formula & system & theory & remark & Zn 1s binding energy shift in the initial-state approximation, relative to the Zn mean in the pristine film [eV] & change in the atom's initial-state Zn 1s binding energy on introducing the defect [eV] \\
\hline
amorphous Ga-Zn mixed oxide with a molar Ga-to-Zn ratio of 1:5 & Zn atom (bonded to 3 O; to 4 O without the defect; 2.71 Å from the defect) at an O vacancy (charge +2; the missing O was bonded to 1 Ga and 3 Zn; nearest metals Ga at 2.0 Å, Zn at 2.1 Å, Zn at 2.6 Å, Zn at 2.7 Å and Ga at 3.2 Å) & r²SCAN & not checked against measurements; a learned potential made the glass; without the cell's charged background, about 0.2 eV higher per unit of positive charge; with the core hole its sign may differ & 0.57 & 0.80 \\
amorphous Ga-Zn oxide (Ga:Zn = 1:2) & Zn atom (bonded to 4 O; 3.39 Å from the defect) at interstitial H (charge -1; as H on metal; nearest metals Zn at 1.7 Å, Ga at 1.7 Å, Zn at 2.7 Å, Zn at 3.0 Å and Zn at 3.1 Å) & r²SCAN & not checked against measurements; a learned potential made the glass; usually not the lowest form at this charge; without the cell's charged background, about 0.2 eV higher per unit of positive charge; with the core hole its sign may differ & -0.38 & 0.26 \\
amorphous Ga-Zn mixed oxide with a molar Ga-to-Zn ratio of 1:1 & Zn atom (bonded to 4 O; 3.80 Å from the defect) at an O vacancy (charge 0; the missing O was bonded to 2 Ga and 1 Zn; nearest metals Ga at 1.7 Å, Zn at 1.9 Å, Ga at 2.9 Å, Ga at 3.0 Å and Ga at 3.6 Å) & r²SCAN & not checked against measurements; a learned potential made the glass; includes a lasting rearrangement of the glass; with the core hole its sign may differ & -0.46 & -0.10 \\
InGaZnO$_{4}$ in the amorphous phase & Zn atom (bonded to 4 O; 3.88 Å from the defect) at an O vacancy holding one H (charge -1; as H on metal; the missing O was bonded to 1 Ga and 3 Zn; nearest metals Zn at 1.6 Å, Zn at 1.8 Å, Ga at 1.9 Å, Zn at 2.0 Å and In at 3.4 Å) & r²SCAN & not checked against measurements; a learned potential made the glass; metals trap two of the electrons, and in HSE06 such forms are almost never as stable as charge +1; without the cell's charged background, about 0.2 eV higher per unit of positive charge; with the core hole its sign may differ & -0.44 & -0.13 \\
amorphous In-Zn mixed oxide with a molar In-to-Zn ratio of 1:5 & Zn atom (bonded to 4 O; 3.10 Å from the defect) at an O vacancy holding one H (charge -1; as H on metal; the missing O was bonded to 2 In and 1 Zn; nearest metals In at 1.7 Å, Zn at 1.8 Å, In at 2.6 Å, Zn at 2.8 Å and In at 3.0 Å) & r²SCAN & not checked against measurements; a learned potential made the glass; it may ionize in a larger cell; metals trap two of the electrons, and in HSE06 such forms are almost never as stable as charge +1; without the cell's charged background, about 0.2 eV higher per unit of positive charge; with the core hole its sign may differ & -0.31 & -0.06 \\